Computed values

Calculations on Na4SrP2 (space group R-3m) (gap: HSE06, wavelength: 589, thickness: 500) with r2SCAN with independent particles and HSE06's gap, where absorption reaches 1 per μm yield a photon energy at which absorption reaches 1 per μm of 1.64 eV.
Calculations on CsMnCrSe2 (cesium manganese chromium selenide) (space group Cccm) with DFT (r2SCAN) yield a volume of 26.6 Å³ per atom.
Calculations on La3TlAs (lanthanum thallium arsenide) (space group P63/mmc) with DFT (r2SCAN) yield a net magnetic moment of 0.15 μB per atom.
Calculations on TlMn2F5 (thallium manganese fluoride) (space group Imm2) with r2SCAN+U yield a largest atomic moment of 4.14 μB, a magnetisation of 0.00 T and a lead of parallel spins over the best other order of -20 meV per magnetic atom.